{"compound": "SiO₂-B₂O₃-ZnO glass (22 mol% B₂O₃ and 12.2 mol% ZnO, balance SiO₂)", "method": "r²SCAN+rVV10", "remark": "a learned potential made the glass; the cells have voids", "average Z*(B) [e]": 2.25, "average Z*(O) [e]": -1.61, "average Z*(Si) [e]": 3.24, "average Z*(Zn) [e]": 1.96}